First-principles data

compound & symmetry & system & method & remark & result \\
\hline
Ni(CO)(ads) on Ni2Al3(10-11) with Al termination & - & - & RPBE//rev-vdW-DF2 & the same calculation in rev-vdW-DF2 missed its lab check & formation energy ΔEf with respect to solid nickel and gaseous CH4, H2O and H2 0.93 eV \\
wurtzite aluminum nitride & P6_3mc & substitutional Ni on the Al site (Ni_Al), charge +1, spin 1, about C3v symmetry, nucleus: Ni with 4 N at 1.89 to 1.93 Å, part of the defect and with the most spin & HSE06 & transition-metal guests' couplings missed their lab check; may be spin-contaminated; much of the isotropic part may be the PAW potential's error; the orbital term is left out, and may be large & isotropic ⁶¹Ni hyperfine interaction 46.2 MHz \\
amorphous 5:1:3 indium-gallium-zinc oxide & - & O atom (bonded to 1 In and 3 Zn at 1.92 to 2.32 Å), defect-free, quenched sample 5 & LAK on r2SCAN geometries & such values missed their lab check; a learned potential made the glass & NQCC C_Q for ¹⁷O -0.61 MHz \\
aqueous conversion of [TeO(C3H2O4)(OH)4]²⁻ (octahedral, singlet, ligand bound by 1 carboxyl O) to [TeO2(C3H2O4)(OH)2]²⁻ (octahedral, singlet, ligand bound by 2 carboxyl O) & - & balanced by liquid water; ligand, in any protonation state: malonate & ωB97M-V/SMD//B3LYP-D4 with no outer waters & not checked against measurements & change in standard Gibbs free energy at 25 °C 17.7 kJ mol⁻¹ \\
Zn4SeS3 & P-43m & Te on S's site, an ordered alloy, in the growth that favours it most, with chemical potentials relative to the elements of 0 eV for Te and -0.83 eV for S & r2SCAN with HSE06 band edges & not checked against measurements & energy of formation for net charge 0 with the electron chemical potential at the VBM 0.36 eV \\
near-interface V_Si in a SiO2/Si0.75Ge0.25(110) stack (Si0.75Ge0.25 strained to Si) & - & 8.7 Å into the Si0.75Ge0.25 from interface 1, at a site bonded to 3 Ge + 1 Si & r2SCAN & one site in one model; one charge is only metastable; the same calculation in HSE06 missed its lab check & thermodynamic charge-state transition energy (-1/-2) from the valence band top of Si0.75Ge0.25 0.63 eV; thermodynamic charge-state transition energy (-2/-3) from the valence band top of Si0.75Ge0.25 0.96 eV \\
gaseous Cr(acac)2 & - & name: bis(acetylacetonato)chromium & G0W0@ωB97X-D3(BJ)//ωB97X-D3(BJ) & not checked against measurements & BE of occupied level 31 (levels counted from the highest, degeneracies grouped) 24.5 eV; BE of occupied level 32 (levels counted from the highest, degeneracies grouped) 31.2 eV \\
Ge-doped tetragonal Hf0.75Zr0.25O2 (P42/nmc) with 3.12% of the cation sites substituted & - & stress-free, one quasi-random Hf23Zr8GeO64 cell & r2SCAN & the same calculation in r2SCAN+rVV10 missed its lab check & energy relative to the polar orthorhombic Pca2_1 phase 36.0 meV per formula unit \\
hydroxylated m-HfO2(-111) surface (OH coverage: 2.3 nm⁻² terminal, 2.3 nm⁻² bridging) & - & band of the antisymmetric Al-C stretch of CH2 bonded to Al and C (mixed with the bend of OH bonded to Al and Hf; one mode per cell) at the reacting site after the step O-H* + AlEt3 → O-AlEt2* + C2H6, 1.3 nm² cell & r2SCAN+rVV10 & such values missed their lab check in r2SCAN+rVV10; the product may have lower forms & ω_harm 647 cm^-1 \\
unmodified tungsten (110) & - & ordered monolayer of C6H6O (R-OH → RO* + ½ H2, R = phenyl), 3.54 molecules per nm², 1 per cell & r2SCAN+rVV10 on rev-vdW-DF2 geometries & this kind of calculation missed its lab check; such changes were mostly too negative & ΔΦ -1.20 eV \\
ferroelectric lithium niobate & R3c & substitutional Cd on the Nb site (Cd_Nb), with the pure elements as reservoirs & HSE06 & a hybrid suits this metal reservoir poorly; not checked against measurements & formation energy (EF = Eg/2) 8.74 eV; ground-state defect charge for EF − EV = Eg/2 -3 e; energy of formation for net charge +3 with the electron chemical potential at the VBM 7.40 eV; energy of formation for net charge +2 with the electron chemical potential at the VBM 8.44 eV; energy of formation for net charge +1 with the electron chemical potential at the VBM 9.65 eV; energy of formation for net charge -3 with the electron chemical potential at the VBM 16.44 eV \\
clean monoclinic ZrO2(-111) & - & ordered monolayer of the carboxylic acid C7H5F9O2 (R-COOH → RCOO* + H*, R = 1H,1H,2H,2H-perfluorohexyl, H* on a surface anion), 2.25 molecules per nm², 1 per cell & rev-vdW-DF2 & this kind of calculation missed its lab check; such changes were mostly too negative & work function change upon coating (vacuum level shift, no band bending) -0.68 eV \\